{"compound": "CoFCl", "space_group": "P2_1/m", "method": "PBEsol+DMFT", "long-time d-shell moment in the paramagnet (maximum over sites) [μB]": 2.908, "largest equal-time local magnetic moment of any d shell [μB]": 2.924}
{"compound": "Li2CrCl4", "space_group": "C2/c", "method": "PBEsol+DMFT", "remark": "not the ground state", "long-time d-shell moment in the paramagnet (maximum over sites) [μB]": 3.957, "largest equal-time local magnetic moment of any d shell [μB]": 4.006}
{"compound": "Fe16IrAu", "space_group": "C2/m", "method": "PBEsol+DMFT", "long-time d-shell moment in the paramagnet (maximum over sites) [μB]": 1.926, "largest equal-time local magnetic moment of any d shell [μB]": 2.427}
{"compound": "Mg3NiAu2", "space_group": "P4/mmm", "method": "PBEsol+DMFT", "long-time d-shell moment in the paramagnet (maximum over sites) [μB]": 0.070, "largest equal-time local magnetic moment of any d shell [μB]": 0.838, "mass enhancement factor": 1.114}
{"compound": "V4SiSe8(001) surface", "space_group": "F-43m", "system": "5.0 Å film", "method": "PBEsol+DMFT", "long-time d-shell moment in the paramagnet (maximum over sites) [μB]": 0.763, "largest equal-time local magnetic moment of any d shell [μB]": 1.910, "mass enhancement factor": 2.078}
{"compound": "CrFe3Sb4(10-10) surface", "space_group": "P-3m1", "system": "10.2 Å film", "method": "PBEsol+DMFT", "long-time d-shell moment in the paramagnet (maximum over sites) [μB]": 3.624, "largest equal-time local magnetic moment of any d shell [μB]": 3.823}
{"compound": "Fe5Si3", "space_group": "P6_3/mcm", "system": "Li(Fe) (8-fold site), 10% Li", "method": "PBEsol+DMFT", "long-time d-shell moment in the paramagnet (maximum over sites) [μB]": 0.743, "largest equal-time local magnetic moment of any d shell [μB]": 1.853}
{"compound": "Cu2CdSnTe4", "space_group": "I-42m", "system": "Co(Cu), 1 in 8", "method": "PBEsol+DMFT", "long-time d-shell moment in the paramagnet (maximum over sites) [μB]": 1.916, "largest equal-time local magnetic moment of any d shell [μB]": 1.989}
{"compound": "Zr2Fe3Ni", "space_group": "R-3m", "method": "PBEsol+DMFT", "remark": "not the ground state", "long-time d-shell moment in the paramagnet (maximum over sites) [μB]": 0.750, "largest equal-time local magnetic moment of any d shell [μB]": 1.936}
{"compound": "η-Ti4Ni2O", "method": "PBEsol+DMFT", "long-time d-shell moment in the paramagnet (maximum over sites) [μB]": 0.356, "largest equal-time local magnetic moment of any d shell [μB]": 1.658}
{"compound": "K2CoF2Br2", "space_group": "C2/m", "system": "Cl substituting for Br, 12.5% Cl", "method": "PBEsol+DMFT", "long-time d-shell moment in the paramagnet (maximum over sites) [μB]": 2.941, "largest equal-time local magnetic moment of any d shell [μB]": 2.956}
{"compound": "Ta4V3C7", "space_group": "R-3m", "method": "PBEsol+DMFT", "long-time d-shell moment in the paramagnet (maximum over sites) [μB]": 0.193, "largest equal-time local magnetic moment of any d shell [μB]": 1.762}
{"compound": "CrMnSb2O8(010) surface", "space_group": "Cmmm", "system": "9.9 Å film", "method": "PBEsol+DMFT", "remark": "not the ground state", "long-time d-shell moment in the paramagnet (maximum over sites) [μB]": 3.921, "largest equal-time local magnetic moment of any d shell [μB]": 3.990}
{"compound": "CaCoTeO5(010) surface", "space_group": "C2/c", "system": "9.2 Å film", "method": "PBEsol+DMFT", "long-time d-shell moment in the paramagnet (maximum over sites) [μB]": 2.886, "largest equal-time local magnetic moment of any d shell [μB]": 2.921}
{"compound": "HfCo2BGe", "space_group": "I4mm", "method": "PBEsol+DMFT", "long-time d-shell moment in the paramagnet (maximum over sites) [μB]": 0.112, "largest equal-time local magnetic moment of any d shell [μB]": 1.406, "mass enhancement factor": 1.206}
{"compound": "MnBi2S4", "space_group": "I4_1/amd", "system": "Cd(Bi), 1 in 8", "method": "PBEsol+DMFT", "long-time d-shell moment in the paramagnet (maximum over sites) [μB]": 4.590, "largest equal-time local magnetic moment of any d shell [μB]": 4.639}
{"compound": "rhombohedral LaAlO3", "space_group": "R-3c", "system": "Ru(Al), 25% Ru", "method": "PBEsol+DMFT", "long-time d-shell moment in the paramagnet (maximum over sites) [μB]": 0.885, "largest equal-time local magnetic moment of any d shell [μB]": 1.361}
{"compound": "SrPdP", "space_group": "I41md", "system": "B substituting for P, 1 in 10", "method": "PBEsol+DMFT", "long-time d-shell moment in the paramagnet (maximum over sites) [μB]": 0.030, "largest equal-time local magnetic moment of any d shell [μB]": 0.717}
{"compound": "Mo2CrMn3", "space_group": "R-3m", "system": "W substituting for Mo, 1 in 8", "method": "PBEsol+DMFT", "long-time d-shell moment in the paramagnet (maximum over sites) [μB]": 0.776, "largest equal-time local magnetic moment of any d shell [μB]": 2.190}
{"compound": "Cr3Si-type V3Pt", "method": "PBEsol+DMFT", "long-time d-shell moment in the paramagnet (maximum over sites) [μB]": 0.292, "largest equal-time local magnetic moment of any d shell [μB]": 1.907}
{"compound": "Ti3AlB4", "space_group": "Pmmm", "system": "neutral B(Al), 32-atom cell", "method": "PBEsol+DMFT", "long-time d-shell moment in the paramagnet (maximum over sites) [μB]": 0.107, "largest equal-time local magnetic moment of any d shell [μB]": 1.582}
{"compound": "L12 NbRu3", "system": "Zr(Nb), 25% Zr", "method": "PBEsol+DMFT", "long-time d-shell moment in the paramagnet (maximum over sites) [μB]": 0.151, "largest equal-time local magnetic moment of any d shell [μB]": 1.704}
{"compound": "VSn", "space_group": "P6/mmm", "method": "PBEsol+DMFT", "long-time d-shell moment in the paramagnet (maximum over sites) [μB]": 0.490, "largest equal-time local magnetic moment of any d shell [μB]": 1.977, "mass enhancement factor": 1.558}
{"compound": "melilite-type Sr2MnSi2O7", "system": "neutral V(Si), 48-atom cell", "method": "PBEsol+DMFT", "long-time d-shell moment in the paramagnet (maximum over sites) [μB]": 3.888, "largest equal-time local magnetic moment of any d shell [μB]": 3.972}
{"compound": "Ru2Co3", "space_group": "P3m1", "system": "Ni(Ru) (site 4 of 4), 25% Ni", "method": "PBEsol+DMFT", "long-time d-shell moment in the paramagnet (maximum over sites) [μB]": 0.859, "largest equal-time local magnetic moment of any d shell [μB]": 1.664}
{"compound": "CaMnF6", "space_group": "R-3", "system": "Cu(Ca), 1 in 4", "method": "PBEsol+DMFT", "long-time d-shell moment in the paramagnet (maximum over sites) [μB]": 2.956, "largest equal-time local magnetic moment of any d shell [μB]": 3.100}
{"compound": "MnPt4Pd3", "space_group": "C2/m", "method": "PBEsol+DMFT", "long-time d-shell moment in the paramagnet (maximum over sites) [μB]": 3.959, "largest equal-time local magnetic moment of any d shell [μB]": 4.067}
{"compound": "Sc3Co2Ga", "space_group": "P4/mmm", "system": "neutral Sc(Ga), 24-atom cell", "method": "PBEsol+DMFT", "long-time d-shell moment in the paramagnet (maximum over sites) [μB]": 0.345, "largest equal-time local magnetic moment of any d shell [μB]": 1.433}
{"compound": "Hg2NiTeO6", "space_group": "R-3", "system": "neutral Te(Hg), 40-atom cell", "method": "PBEsol+DMFT", "remark": "not the ground state", "long-time d-shell moment in the paramagnet (maximum over sites) [μB]": 1.858, "largest equal-time local magnetic moment of any d shell [μB]": 1.899}
{"compound": "Mn2Ge", "space_group": "P-62m", "system": "(10-10) surface, 11.1 Å film", "method": "PBEsol+DMFT", "long-time d-shell moment in the paramagnet (maximum over sites) [μB]": 3.447, "largest equal-time local magnetic moment of any d shell [μB]": 3.608}
{"compound": "MnGaAl", "space_group": "Amm2", "method": "PBEsol+DMFT", "long-time d-shell moment in the paramagnet (maximum over sites) [μB]": 1.170, "largest equal-time local magnetic moment of any d shell [μB]": 2.209, "mass enhancement factor": 2.598}
{"compound": "TaWV2S8", "space_group": "Pmm2", "method": "PBEsol+DMFT", "long-time d-shell moment in the paramagnet (maximum over sites) [μB]": 0.866, "largest equal-time local magnetic moment of any d shell [μB]": 1.940}